DFT results

Formula, Case, Functional, Remark, "O 1s binding energy shift without final-state effects, relative to the O average in the defect-free film [eV]", "ΔE_B(O 1s, initial state) with respect to the same site in the defect-free cell [eV]"
InGaZnO4 in a low-density amorphous state at 4.75 g/cm³, "O atom (bonded to 1 Ga and 2 Zn; 2.99 Å from the defect) at interstitial H (charge -1; as H on metal; nearest metals Zn at 1.7 Å, In at 2.1 Å, Zn at 2.9 Å, In at 2.9 Å and Ga at 3.3 Å)", r²SCAN, "not checked against measurements; a learned potential made the glass; usually not the lowest form at this charge; without the cell's charged background, about 0.2 eV higher per unit of positive charge; with the core hole its sign may differ", -0.57, -0.23